Calculated properties

Calculations on Cs2Pd2PtSe4 (space group Fmmm, No. 69) (-0.75% (010) biaxial strain) with DFT-r2SCAN yield a theoretical lowest direct bandgap of 1.390 eV.

With DFT-PBEsol, we obtain for PtGaGe (space group F-43m, No. 216) a formation enthalpy of -0.50 eV per atom.

Calculations on BaMgS2O8 (space group R-3, No. 148) with DFT-r2SCAN yield a lowest optical-branch frequency at the BZ center (negative for an imaginary mode) of 97.23 cm^-1 and an in-plane (⊥ c) lattice thermal conductivity at 300 K of 3.127 W/m-K.

With PBEsol+D3(BJ), we obtain for BaSn3O4 (space group P-62c, No. 190) (remark: doubtful: it includes the strain energy of another functional's geometry) a formation enthalpy of -1.85 eV per atom.